With r2SCAN+rVV10, we obtain for CsHgGa2Br8 (space group R-3) a me* of 4.10 m_e.

With r2SCAN+U+rVV10, we obtain for Cs2LiMoBr6 (space group Fm-3m, no. 225) a me* of 1.00 m_e.

With r2SCAN meta-GGA, we obtain for InTaF6 (space group R-3m) a me* of 6.20 m_e.

With r2SCAN+U, we obtain for Ba2CrF6 (space group Cmce, no. 64) a me* of 8.10 m_e.

With r2SCAN meta-GGA, we obtain for DyErCu2O2Se2 (space group P4mm, no. 99) a me* of 0.27 m_e.

With r2SCAN meta-GGA, we obtain for ordered Ba0.8Ca0.2H2 (space group R-3m, no. 166) a me* of 0.59 m_e.

Calculations on Sr3ZnRu2O9 (space group P21/c, no. 14) with r2SCAN meta-GGA yield a me* of 5.90 m_e.

Calculations on C6H3ClN2O4 (space group P212121) with r2SCAN+rVV10 yield a me* of 5.20 m_e.

Calculations on AgCuF5 (space group P-1, no. 2) with r2SCAN meta-GGA yield a me* of 2.50 m_e.

With r2SCAN meta-GGA, we obtain for CaEu3Nb2O9 (space group P-3m1, no. 164) a me* of 0.98 m_e.

Calculations on Rb6Ge2O7 (space group P21/c, no. 14) with r2SCAN meta-GGA yield a me* of 0.41 m_e.

With r2SCAN+rVV10, we obtain for NaTlBr4 (space group Cmcm) a me* of 0.58 m_e.